First-principles data

formula, case, functional, remark, electromechanical coupling coefficient k_t² [%]
wurtzite AlN with Y on 33.3% of the cation sites, "(0001) film at +1% biaxial strain, one quasi-random Al32Y16N48 cell", LDA, the same calculation in r2SCAN+rVV10 missed its lab check, 18.4